Simulation summary

solid Ba(C14H23)2(thf) (C14H23 has SMILES CC(C)c1cc(C(C)C)c(C(C)C)[cH-]1), molecular crystal, space group C2/c, 2 formula units per primitive cell, hypothetical packing copied from the Sr analogue / rev-vdW-DF2 (remark: this method missed its lab check on differences between like compounds; probably too high, as the crystal has no thermal expansion or disorder) / sublimation entropy at 298 K and 1 bar 302 J/(mol K)